First-principles data

compound  system  theory  remark  XPS chemical shift ΔEb of the O 1s level relative to its mean in the defect-free film [eV]
low-density a-InGaZnO4 model with ρ = 5.53 g·cm⁻³  O atom (of a hydroxyl; neighbours Zn at 1.96 Å (which has 5 O), In at 2.12 Å (4 O); H at 0.967 Å; 0.97 Å from the defect) at interstitial H (charge -1; as a hydroxyl; nearest metals Zn at 2.4 Å, Ga at 2.5 Å, In at 2.5 Å, In at 2.8 Å and Ga at 3.2 Å)  HSE06 ΔSCF on r2SCAN geometries  a learned potential made the glass; metals trap two of the electrons, and in HSE06 such forms are almost never as stable as charge +1; includes a lasting rearrangement of the glass; without the cell's charged background, about 0.2 eV higher per unit of positive charge  1.00